Computed values

Crystal, System, Method, Remark, "log10 of the uptake rate ratio, surface-oxidized W versus SiO₂, 250 °C", "log10 of the uptake rate ratio, surface-oxidized W versus SiO₂, 350 °C"
non-crystalline WO₃ bearing 4.1 surface OH per nm² to mimic the native oxide of W metal in comparison with non-crystalline SiO₂ bearing 4.1 surface OH per nm², "initial uptake of bis(acetylacetonato)dicarbonylruthenium with no inhibitor, precursor pressure at the surface 10 Pa", transition-state theory on r2SCAN+rVV10 (no better than guessing on published processes), "this method missed its lab check on sticking probabilities; first steps on ideal surfaces, not a film's selectivity; one patch of a glass that a learned potential made; the slab has a lower form; this approach missed its lab check on selectivity; uptake on SiO2 is rough; uptake on oxidised W may be too high", 7.4, 5.5